DFT results

r2SCAN+rVV10 predicts that the (001) face of silicon disulfide (space group P2₁/c) (outermost layer 2 S, subsurface S) has a surface energy of 0.1 J/m².

r2SCAN with HSE06 band edges predicts that Fe at an interstitial site (Feᵢ) in zinc-blende cadmium sulfide (in the growth regime where the defect forms most readily) (remark: further charges may be stable) has a ΔH_f (E_F = E_VBM + E_g/2) of 0.98 eV.

r²SCAN gives a neutral Ge-site vacancy (V_Ge) in ordered TiGe₀.₁₂₅Si₀.₈₇₅ (space group P1̄) (Ge-rich conditions) a formation energy of the unrelaxed defect of 2.67 eV.

r²SCAN gives the (111) surface of Mg3Ta2Al18 (space group Fd-3m) (ending in Mg over 3 Al and, on the other side, ending in 3 Al over 3 Al and 6 Al) a mean surface excess energy per unit area of 1.15 J/m² and an average tensile surface stress (τ_11 + τ_22)/2 of 2.1 N/m.

r²SCAN gives the (010) face of magnesium diselenite (space group Pbcn) (outermost layer 2 O, subsurface 2 Se and MgO₃, from the bulk band edges) an electron affinity of 3.1 eV.

r2SCAN+rVV10 gives RhV₂Te₆ (space group C2/m) a calculated monolayer band gap of 0.00 eV.

r²SCAN predicts that the (201̄) face of Sc₂Ti₂N₃ (space group C2/m) (outermost layer Sc, subsurface N) has an electron work function of 3.5 eV.

r2SCAN+rVV10 gives the (001) face of lanthanum diselenide (space group P4/nmm) (outermost layer Se, subsurface La) a perpendicular relaxation of the outermost selenium atoms away from the slab's central plane of 0.07 Å.